DFT results

## Cu2MgO3 (space group Pmmn), (001) surface, ending in Mg over O and 2 Cu, from the bulk band edges
DFT-HSE06 results
ionisation energy: 4.62 eV

## TbNbO4 (space group C2/c), (010) surface, ending in 2 O over Tb, from the bulk band edges
DFT-HSE06 results
remark: 4f levels left out
ionisation energy: 8.40 eV

## yttrium tantalate (YTaO4) (space group P2_1/c), (001) face, O-terminated, with O and YTa beneath, from the bulk band edges
DFT-HSE06 results
ionisation energy: 7.34 eV

## Sr6Y2Al4O15 (space group C2), (100) surface, ending in O over O and SrYO, from the bulk band edges
DFT-HSE06 results
ionisation energy: 6.83 eV

## BiSbTe3 (space group R3m), (0001) face, Te-terminated, with Sb beneath, from the bulk band edges
r2SCAN+rVV10 results
ionisation energy: 4.83 eV

## AgIn2SbTe2 (space group I-4m2), (001) surface, ending in half a plane of Ag over Te, from the bulk band edges
DFT-HSE06 results
ionisation energy: 5.10 eV

## beta-aluminium titanate (space group Cmcm), (100) face, Al2TiO5-terminated, with Al2TiO5 beneath, from the bulk band edges
DFT-HSE06 results
ionisation energy: 7.47 eV

## Sr3CaRhO6 (space group R-3c), (10-11) face, Sr-terminated, with O beneath, from the bulk band edges
DFT-r2SCAN results
ionisation energy: 3.19 eV

## Ba2YCu5S6 (space group C2/m), (100) face, Ba-terminated, with S beneath, from the bulk band edges
DFT-HSE06 results
ionisation energy: 3.04 eV

## monoclinic praseodymium aluminum borate, (001) face, O-terminated, with O and Al beneath, from the bulk band edges
DFT-HSE06 results
remark: 4f levels left out
ionisation energy: 8.66 eV

## double perovskite NaBa2ReO6, (100) face, terminated by half a layer of Ba, with O beneath, from the bulk band edges
DFT-r2SCAN results
ionisation energy: 4.22 eV

## rock-salt barium telluride, (100) face, BaTe-terminated, with BaTe beneath, from the bulk band edges
DFT-HSE06 results
ionisation energy: 4.78 eV
lab value: BaTe (cubic, Fm-3m): ionisation energy 4.8 eV (298 K, photoelectric threshold)

## Ba2H3I (space group P-3m1), (10-11) face, terminated by half a layer of H, with H and Ba2I beneath, from the bulk band edges
DFT-r2SCAN results
ionisation energy: 4.26 eV

## luzonite Ga3AlAs4 (space group P-43m), (110) surface, ending in Ga2As2 over GaAlAs2, from the bulk band edges
DFT-r2SCAN results
ionisation energy: 5.28 eV

## HgZn2Se3 (space group Cc), (33-1) surface, ending in HgZn2Se2 over Se, from the bulk band edges
DFT-HSE06 results
ionisation energy: 6.05 eV

## α-cupric pyrophosphate, (110) face, terminated by 3 O, with Cu beneath, from the bulk band edges
DFT-r2SCAN results
ionisation energy: 6.81 eV

## Ba2NdBiO6 (space group C2/m), (100) surface, ending in 2 O over NdBi, from the bulk band edges
DFT-HSE06 results
remark: 4f levels left out
ionisation energy: 6.05 eV

## C2H7GdO8S (space group P-1), (01-1) face, terminated by H (out of HO), with H (out of GdC2H2O2), O, O, H, H, H, GdC2HO2 (out of GdC2H2O2), O (out of HO) and O beneath, from the bulk band edges
DFT-HSE06 results
ionisation energy: 7.38 eV

## calcite-type scandium borate (space group R-3c), (01-12) face, terminated by half a layer of BO, with O beneath, from the bulk band edges
DFT-HSE06 results
ionisation energy: 9.24 eV

## RbNaTiO3 (space group C2/c), (101) surface, ending in O over RbNaTiO, from the bulk band edges
DFT-r2SCAN results
ionisation energy: 5.45 eV

## SrTi(PO4)2 (space group C2/c), (20-1) surface, ending in half a plane of SrO2 over 2 O, from the bulk band edges
DFT-r2SCAN results
ionisation energy: 8.07 eV

## NaGe3P3 (space group Pmc2_1), (011) face, Ge-terminated, with Na beneath, from the bulk band edges
DFT-r2SCAN results
ionisation energy: 4.67 eV

## γ-lithium iodate, (110) face, O-terminated, with I and O beneath, from the bulk band edges
DFT-HSE06 results
ionisation energy: 6.70 eV

## Ag2HgSiS4 (space group Pmn2_1), (120) face, Ag-terminated, with S, Hg (out of HgS), S (out of HgS) and S beneath, from the bulk band edges
DFT-r2SCAN results
ionisation energy: 5.49 eV